According to r2SCAN+rVV10, (cyclopentadienyl)tris(dimethylamido)hafnium adsorbed on a full inhibitor layer of hexanethiol (bound by HexSH → C6H13S* + ½ H2; 6.1 per nm²) on bare W(110) (1.48 nm² cell) has a minimum C(molecule)–H(inhibitor) distance of 2.68 Å, a Hf height of the precursor above the pristine layer's top heavy atom of 4.5 Å and a net charge of the adsorbed molecule by Bader charge analysis of 0.00 e.